DFT results

1. orthorhombic HoCoGe (Pnma): r²SCAN highest phonon frequency 225 cm-1, mean phonon frequency 149 cm-1, Debye temperature of the mean phonon frequency 285 K, widest phonon gap 0 cm-1, zero point energy 27.6 meV/atom, isochoric specific heat at 298 K 0.241 J/(g K)
2. Ag2Zn(CO3)2 (R-3): r²SCAN highest phonon frequency 1514 cm-1, highest longitudinal phonon frequency at gamma 1514 cm-1, mean phonon frequency 477 cm-1, Debye temperature of the mean phonon frequency 916 K, widest phonon gap 344 cm-1, zero point energy 88.8 meV/atom
3. monoclinic Ca₂BiAlO₆ (P2₁/c): r²SCAN highest phonon frequency 705 cm-1, mean phonon frequency 344 cm-1, Debye temperature of the mean phonon frequency 660 K, widest phonon gap 20 cm-1, zero point energy 63.9 meV/atom, isochoric specific heat at 298 K 0.473 J/(g K)
4. monoclinic Dy₄B₆O₁₅ (C2/c): r²SCAN highest phonon frequency 1208 cm-1, highest longitudinal phonon frequency at gamma 1208 cm-1, mean phonon frequency 554 cm-1, Debye temperature of the mean phonon frequency 1062 K, widest phonon gap 0 cm-1, zero point energy 103.0 meV/atom
5. Zn2Co3O8 (P-1): r2SCAN+U highest phonon frequency 739 cm-1, highest longitudinal phonon frequency at gamma 729 cm-1, mean phonon frequency 413 cm-1, Debye temperature of the mean phonon frequency 791 K, widest phonon gap 27 cm-1, zero point energy 76.7 meV/atom
6. orthorhombic cobalt carbonate (CoCO₃) (Pnma): r2SCAN+U highest phonon frequency 1573 cm-1, highest longitudinal phonon frequency at gamma 1573 cm-1, mean phonon frequency 564 cm-1, Debye temperature of the mean phonon frequency 1081 K, widest phonon gap 263 cm-1, zero point energy 104.8 meV/atom
7. W3Te2Se2S2 (P3m1): r2SCAN+rVV10 (remark: has imaginary modes; may be too low, without LO-TO splitting) highest phonon frequency 412 cm-1
8. monoclinic Sr₂InWO₆ (P2₁/c): r2SCAN+U highest phonon frequency 804 cm-1, mean phonon frequency 302 cm-1, Debye temperature of the mean phonon frequency 580 K, widest phonon gap 61 cm-1, zero point energy 56.3 meV/atom, isochoric specific heat at 298 K 0.357 J/(g K)
9. Ag3TaSe3S (R3m): r2SCAN+rVV10 highest phonon frequency 388 cm-1, highest longitudinal phonon frequency at gamma 388 cm-1, mean phonon frequency 145 cm-1, Debye temperature of the mean phonon frequency 279 K, widest phonon gap 115 cm-1, zero point energy 27.0 meV/atom
10. spinel magnesium thioaluminate: r²SCAN highest phonon frequency 480 cm-1, highest longitudinal phonon frequency at gamma 480 cm-1, mean phonon frequency 270 cm-1, Debye temperature of the mean phonon frequency 518 K, widest phonon gap 0 cm-1, zero point energy 50.2 meV/atom
11. Mn2CoSn (Imm2): r²SCAN highest phonon frequency 266 cm-1, mean phonon frequency 161 cm-1, Debye temperature of the mean phonon frequency 308 K, widest phonon gap 0 cm-1, zero point energy 29.9 meV/atom, isochoric specific heat at 298 K 0.329 J/(g K)
12. D019 WIr₃ (P6₃/mmc): r²SCAN highest phonon frequency 211 cm-1, mean phonon frequency 154 cm-1, Debye temperature of the mean phonon frequency 295 K, widest phonon gap 0 cm-1, zero point energy 28.6 meV/atom, isochoric specific heat at 298 K 0.125 J/(g K)